Calculated properties

We ran rev-vdW-DF2 on C2H4 adsorbed on Si-terminated TaSi2(10-12) and found that its nearest surface Si distance from adsorbate C is 1.94 Å, its nearest surface Ta distance from adsorbate C is 2.75 Å, its nearest surface Ta distance from adsorbate H is 2.21 Å, its maximum C–H bond distance in the adsorbate is 1.14 Å and its adsorbate C–C bond length is 1.54 Å. When hexafluorobutadiene adsorbed on bare NiSi(010), in the setting Pnma, whose b is the shortest axis (molecularly adsorbed at 0.89 per nm²) is calculated with rev-vdW-DF2 (remark: may include a relaxation of the slab itself; the thin slab distorts; the surface is metastable, as it has a lower form; at best metastable, as a reacted form is lower in r2SCAN+rVV10), the minimum C-Si distance between adsorbate C and surface Si is 1.98 Å. We ran rev-vdW-DF2 on CH3CH on the Mo/Si-terminated (110) surface of tetragonal MoSi2 and found that its nearest surface Si distance from adsorbate C is 1.94 Å, its nearest surface Mo distance from adsorbate C is 2.44 Å, its nearest surface Mo distance from adsorbate H is 1.94 Å, its maximum C–H bond distance in the adsorbate is 1.20 Å and its adsorbate C–C bond length is 1.53 Å. We ran vdW-DF2 on C2H2 adsorbed on the clean Si-Co-Si-terminated CoSi2(111) surface (molecularly adsorbed at 0.91 per nm²) and found that its minimum C-Si distance between adsorbate C and surface Si is 1.89 Å. We ran rev-vdW-DF2 on cyclo[CH2CH2CH2CH2CHCH] adsorbed on Si-terminated C54-TiSi2(111) and found that its nearest surface Si distance from adsorbate C is 1.95 Å, its nearest surface Ti distance from adsorbate C is 2.60 Å, its nearest surface Ti distance from adsorbate H is 2.10 Å and its maximum C–C bond distance in the adsorbate is 1.54 Å. We ran rev-vdW-DF2 on adsorbed CH2NCHC on Co/Si-terminated CoSi(100) and found that its nearest surface Si distance from adsorbate C is 1.84 Å, its nearest surface Co distance from adsorbate C is 2.21 Å, its nearest surface Co distance from adsorbate N is 1.93 Å, its adsorbate C–C bond length is 1.44 Å, its r(C–H) within the adsorbate is 1.10 Å and its maximum C–N bond distance in the adsorbate is 1.44 Å. When a cyclo[CH(SiCl3)CHCHCHCH] adsorbate on IrSi(011) with Si termination (axes b < a < c) is calculated with rev-vdW-DF2, the nearest surface Si distance from adsorbate C is 1.92 Å, the nearest surface Ir distance from adsorbate C is 2.34 Å, the maximum Cl–Si bond distance in the adsorbate is 2.06 Å, the r(Si–C) within the adsorbate is 1.87 Å and the maximum C–C bond distance in the adsorbate is 1.56 Å. When CH3NCH/NbSi2(10-12) (Si-terminated) is calculated with rev-vdW-DF2, the nearest surface Si distance from adsorbate C is 1.84 Å, the nearest surface Nb distance from adsorbate C is 2.36 Å, the nearest surface Si distance from adsorbate N is 1.87 Å, the nearest surface Nb distance from adsorbate N is 2.35 Å, the r(C–H) within the adsorbate is 1.10 Å and the maximum C–N bond distance in the adsorbate is 1.48 Å. We ran rev-vdW-DF2 on CH3CCH/NiSi2(111) (Si-terminated) and found that its nearest surface Si distance from adsorbate C is 1.88 Å, its nearest surface Ni distance from adsorbate C is 2.17 Å, its r(C–H) within the adsorbate is 1.10 Å and its maximum C–C bond distance in the adsorbate is 1.51 Å. When star-C4 adsorbed on Si-terminated MnP-type RhSi(011) (axes b < a < c) (star-C4: three bare carbon atoms around a fourth) is calculated with rev-vdW-DF2, the nearest surface Si distance from adsorbate C is 1.84 Å, the nearest surface Rh distance from adsorbate C is 1.99 Å and the maximum C–C bond distance in the adsorbate is 1.46 Å.